SiO2 (amorphous, OH surface density 4.1/nm²), etch step (*O)2SiF2 + Cl2(g) → (*O)SiClF2 + *OCl (Cl2 breaking the Si-O back bond; once the site has reacted with 1 HF), at the Si atom initially bonded to two F (1.57, 1.58 Å) and two O (1.61, 1.61 Å), 1.61 Å bond cleaved, 1.45 nm² surface cell by transition-state theory on HSE06-D3(BJ)//r2SCAN+rVV10 with a CCSD(T) cluster correction (remark: r2SCAN+rVV10 missed its lab check on barriers; a lower path may exist; one patch of a glass that a learned potential made; one site of one small amorphous model; the surface is metastable, as it has a lower form) → log10 of the reaction rate per free site in s⁻¹ from the gas phase at 1 Torr and 25 °C -51.5, log10 of the reaction rate per free site in s⁻¹ from the gas phase at 1 Torr and 250 °C -28.5, log10 of the reaction rate per free site in s⁻¹ from the gas phase at 1 Torr and 600 °C -16.1, log10 of the rate constant in s⁻¹ for reaction from the adsorbed state at 25 °C -46.9, log10 of the rate constant in s⁻¹ for reaction from the adsorbed state at 250 °C -21.8, log10 of the rate constant in s⁻¹ for reaction from the adsorbed state at 600 °C -8.5
(0001) surface of β-Si3N4 with NH2 and NH coverages of 6.0 and 6.0 nm⁻², Hf atom (bonded to 4 I, and to N of the surface) of intact adsorbed HfI4, at a coverage of 0.67/nm² by PBEsol ΔSCF on r2SCAN+rVV10 geometries (remark: not checked against measurements; less sure, as electrons probably drifted into a level that the hole pulls down; less sure for a transition metal in a compound) → Hf 4f7/2 XPS peak shift in binding energy, referenced to Hf with 4 bonded I neighbours in HfI4 vapour -2.20 eV
O3 on clean amorphous InGaZnO4, intact molecule, surface coverage 0.86 nm^-2 by r2SCAN+rVV10 (remark: not checked against measurements; the gap nearly closes, so it's sensitive to the cell and method; one small patch, and a learned potential made the glass) → adsorption energy (negative if bound) -1.02 eV
dissociation of adsorbed CH3CH2CHC into adsorbed CH2CH2CHC and H on Rh(211) by optB88-vdW//rev-vdW-DF2 (remark: the same calculation in rev-vdW-DF2 missed its lab check) → reaction barrier measured from the adsorbed reactant 0.65 eV
the reaction Mo(C6H6)2(g) + 6 H2(g) → Mo(s) + 6 C2H4(g) by optB88-vdW//rev-vdW-DF2 (remark: this method missed its lab check, putting depositions too far uphill) → reaction energy (electronic) -0.26 eV, Gibbs free energy of reaction at 200 °C and 1 bar partial pressure of each gas 0.01 eV, Gibbs free energy of reaction at 300 °C and 1 bar partial pressure of each gas -0.10 eV, Gibbs free energy of reaction at 400 °C and 1 bar partial pressure of each gas -0.19 eV
1 ML H(fcc)/Ru(0001), N atom (in C10H31N5Ta, which has no bond to the surface; bonded to 2 C and Ta; N-C 1.45 Å, N-Ta 1.99 Å; one of 3 alike) of reacted Ta(NMe2)5 (turned into C10H31N5Ta (with H from the slab, with no bond to the surface)), at a coverage of 0.99/nm² by r2SCAN ΔSCF on r2SCAN+rVV10 geometries (remark: not checked against measurements; other products may be lower; the hole is probably overscreened in this small cell; a charge-transfer final state, so the main line may lie higher) → N 1s XPS chemical shift vs. the mean for inequivalent N atoms bonded to 2 C and Ta in gas-phase Ta[N(CH3)2]5 (adsorbate-free surface work function added) 2.21 eV, final-state (screening) part of the N 1s shift (relative to N bonded to 2 C and Ta in gaseous Ta(NMe2)5, the mean over its unlike such atoms, after adding the adsorbate-free surface's work function) -1.08 eV
monoclinic hafnium dioxide [P2_1/c], P(O), defect charge +2, S = 1/2, O position (3 × Hf, d_avg = 2.08 Å), ~C1 point symmetry by HSE06 hybrid DFT (remark: this charge is never the stable one) → total hafnium spin population 0.13 electrons, total oxygen spin population 0.30 electrons, total phosphorus spin population 0.57 electrons
tBuOH adsorbed on Ir(111), with a quarter layer of O in fcc hollows (2×2), intact molecule, surface coverage 0.98 nm^-2 by rev-vdW-DF2 (remark: not checked against measurements) → adsorption energy (negative if bound) -0.97 eV
4H-carborundum [P6_3mc], Vac(C)–Ga(Si) pair, hk pair with h on the Si sublattice and k on the C sublattice, net magnetic moment 0 μB when the charge is +1 and 1 μB when it is 0 by DD-r2SCAN + one-dimensional multiphonon theory with HSE06 coupling (remark: other routes probably dominate; such values missed their lab check badly, and real capture can be far faster) → hole-capture cross section of the 0 charge state at 300 K, direct multiphonon process 1.3e-24 cm²
diamond cubic elemental silicon [Fd-3m], W(i) by r2SCAN with HSE06 band edges (remark: a lower state may be missing; spin-orbit coupling matters here, and is left out; less sure for a partly filled d or f shell; a charge may not be stable) → transition level ε(+2/+1) measured from the VBM 0.03 eV, transition level ε(+2/+1) measured down from the CBM 1.11 eV